{"formula": "orthorhombic perovskite LaInO3", "case": "neutral O-site vacancy", "xc": "DFT-r2SCAN", "change in net magnetic moment per vacancy [μB]": 0.00}
{"formula": "triclinic Li6Zn6SbO4(AsO4)5", "sg": "P1", "case": "neutral O-site vacancy", "xc": "DFT-r2SCAN", "change in net magnetic moment per vacancy [μB]": 0.00}
{"formula": "orthorhombic W2NiPt3", "sg": "Pmm2", "case": "neutral Ni-site vacancy", "xc": "DFT-r2SCAN", "change in net magnetic moment per vacancy [μB]": 0.00}
{"formula": "tetragonal Sr2HoOsO6", "sg": "I4/m", "case": "neutral O-site vacancy", "xc": "DFT-r2SCAN", "remark": "4f moments left out", "change in net magnetic moment per vacancy [μB]": 0.00}
{"formula": "tetragonal Li2Ag8Pb5Mg5S20", "sg": "I-4", "case": "neutral Ag-site vacancy", "xc": "r²SCAN+rVV10", "change in net magnetic moment per vacancy [μB]": 0.00}
{"formula": "orthorhombic YZnWO5", "sg": "Pbam", "case": "neutral W-site vacancy", "xc": "DFT-r2SCAN", "change in net magnetic moment per vacancy [μB]": 0.00}
{"formula": "triclinic Ca3Pr4C2Br10", "sg": "P-1", "case": "neutral Pr-site vacancy", "xc": "r²SCAN+rVV10", "remark": "4f moments left out", "change in net magnetic moment per vacancy [μB]": 1}
{"formula": "tetragonal Ca3Mg8RuRh3", "sg": "I4/mmm", "case": "neutral Rh-site vacancy", "xc": "DFT-r2SCAN", "change in net magnetic moment per vacancy [μB]": 0.47}
{"formula": "monoclinic Ti2W7N10", "sg": "Pm", "case": "neutral N-site vacancy", "xc": "DFT-r2SCAN", "change in net magnetic moment per vacancy [μB]": 0.00}
{"formula": "Ni3Pt7", "sg": "C2/m", "case": "neutral Ni vacancy", "xc": "DFT-r2SCAN", "change in net magnetic moment per vacancy [μB]": -1.57}
{"formula": "orthorhombic MgTiN2", "sg": "Pnma", "case": "neutral N-site vacancy", "xc": "DFT-r2SCAN", "change in net magnetic moment per vacancy [μB]": 0.00}
{"formula": "hexagonal HgSc2Hf2N3", "sg": "P6_3/mmc", "case": "neutral N-site vacancy", "xc": "DFT (LDA)", "change in net magnetic moment per vacancy [μB]": 0.00}
{"formula": "AgInSnSe2S2", "sg": "Imma", "case": "neutral Ag vacancy", "xc": "r²SCAN+rVV10", "change in net magnetic moment per vacancy [μB]": 0.00}
{"formula": "CsAgBr2", "sg": "Cmcm", "case": "neutral Br vacancy", "xc": "r²SCAN+rVV10", "change in net magnetic moment per vacancy [μB]": 1}
{"formula": "monoclinic BeZnSi2As4", "sg": "Pc", "case": "neutral Zn-site vacancy", "xc": "DFT-r2SCAN", "change in net magnetic moment per vacancy [μB]": 0.00}
{"formula": "trigonal Rh3Pt3Sn2Bi4", "sg": "P-3m1", "case": "neutral Pt-site vacancy", "xc": "r²SCAN+rVV10", "change in net magnetic moment per vacancy [μB]": 0.00}